{"formula": "amorphous In-Ga-Zn oxide (In:Ga:Zn = 4:2:3)", "case": "O atom (neighbours Ga at 1.82 Å (which has 2 O), Zn at 1.97 Å (4 O), In at 2.10 Å (5 O); 2.95 Å from the defect) at an O vacancy holding one H (charge 0; as H on metal; the missing O was bonded to 1 In, 1 Ga and 1 Zn; nearest metals Ga at 2.1 Å, Zn at 2.2 Å, In at 2.5 Å, Zn at 3.0 Å and Zn at 3.5 Å)", "xc": "r²SCAN", "remark": "not checked against measurements; a learned potential made the glass; it may ionize in a larger cell; this form is never the stable one in HSE06", "¹⁷O isotropic hyperfine coupling constant [MHz]": -59.6, "principal ¹⁷O HFCC (smallest in magnitude) [MHz]": -45.3, "intermediate-magnitude principal value of the ¹⁷O hyperfine tensor [MHz]": -46.3, "¹⁷O hyperfine coupling Azz (largest-magnitude principal value) [MHz]": -87.3}
{"formula": "low-density a-InGaZnO4 model with ρ = 4.75 g·cm⁻³", "case": "O atom (neighbours Zn at 1.91 Å (which has 4 O), Ga at 1.92 Å (4 O), In at 2.11 Å (3 O); 2.08 Å from the defect) at an O vacancy with one H 4.1 Å away (charge 0; as H on metal; the missing O was bonded to 1 In and 2 Ga; the metals nearest to the vacant site are In at 1.7 Å, Ga at 2.3 Å, Zn at 2.3 Å, Zn at 3.8 Å and Ga at 3.8 Å)", "xc": "LAK on r²SCAN geometries", "remark": "not checked against measurements; a learned potential made the glass; this form is never the stable one in HSE06", "¹⁷O isotropic hyperfine coupling constant [MHz]": -81.0, "principal ¹⁷O HFCC (smallest in magnitude) [MHz]": -68.0, "intermediate-magnitude principal value of the ¹⁷O hyperfine tensor [MHz]": -69.0, "¹⁷O hyperfine coupling Azz (largest-magnitude principal value) [MHz]": -107}
{"formula": "gallium zinc oxide (amorphous, 5 Ga per 1 Zn)", "case": "O atom (neighbours Ga at 1.87 Å (which has 4 O), Ga at 1.89 Å (5 O), Ga at 2.07 Å (5 O); 4.46 Å from the defect) at an O vacancy holding one H (charge 0; as H on metal; the missing O was bonded to 3 Ga; nearest metals Ga at 1.5 Å, Ga at 2.9 Å, Ga at 3.1 Å, Ga at 3.2 Å and Ga at 3.3 Å)", "xc": "r²SCAN", "remark": "not checked against measurements; a learned potential made the glass; this form is never the stable one in HSE06", "¹⁷O isotropic hyperfine coupling constant [MHz]": -77.0, "principal ¹⁷O HFCC (smallest in magnitude) [MHz]": -64.0, "intermediate-magnitude principal value of the ¹⁷O hyperfine tensor [MHz]": -64.0, "¹⁷O hyperfine coupling Azz (largest-magnitude principal value) [MHz]": -104}
{"formula": "gallium zinc oxide (amorphous, 1 Ga per 2 Zn)", "case": "O atom (neighbours Ga at 1.95 Å (which has 3 O), Zn at 1.97 Å (4 O), Zn at 1.99 Å (4 O), Zn at 2.03 Å (3 O); 2.3 Å from the defect) at an O vacancy with one H 2.1 Å away (charge 0; as H on metal; the missing O was bonded to 1 Ga and 3 Zn; the metals nearest to the vacant site are Ga at 1.7 Å, Zn at 2.1 Å, Zn at 2.4 Å, Zn at 2.4 Å and Zn at 3.3 Å)", "xc": "HSE06 on r²SCAN geometries", "remark": "not checked against measurements; a learned potential made the glass; it may ionize in a larger cell; this form is never the stable one in HSE06", "¹⁷O isotropic hyperfine coupling constant [MHz]": -105, "principal ¹⁷O HFCC (smallest in magnitude) [MHz]": -95.0, "intermediate-magnitude principal value of the ¹⁷O hyperfine tensor [MHz]": -95.0, "¹⁷O hyperfine coupling Azz (largest-magnitude principal value) [MHz]": -124}
{"formula": "gallium zinc oxide (amorphous, 2 Ga per 1 Zn)", "case": "O atom (neighbours Ga at 1.84 Å (which has 3 O), Zn at 1.88 Å (3 O), Zn at 1.97 Å (4 O); 2.92 Å from the defect) at an O vacancy holding one H (charge 0; as H on metal; the missing O was bonded to 3 Ga; nearest metals Ga at 2.2 Å, Ga at 2.3 Å, Ga at 2.4 Å, Ga at 2.7 Å and Zn at 3.0 Å)", "xc": "LAK on r²SCAN geometries", "remark": "not checked against measurements; a learned potential made the glass; this form is never the stable one in HSE06", "¹⁷O isotropic hyperfine coupling constant [MHz]": -66.0, "principal ¹⁷O HFCC (smallest in magnitude) [MHz]": -50.4, "intermediate-magnitude principal value of the ¹⁷O hyperfine tensor [MHz]": -50.7, "¹⁷O hyperfine coupling Azz (largest-magnitude principal value) [MHz]": -96.9}